DFT results

Compound	Case	Theory	Remark	Quadrupole coupling C_Q of ¹⁷O [MHz]
amorphous InGaZnO4 (cooled at 270 K/ps)	O atom (bonded to 1 In, 1 Ga and 1 Zn at 1.79 to 2.07 Å), defect-free, quenched sample 4	HSE06 on r2SCAN geometries	such values missed their lab check; a learned potential made the glass	6.03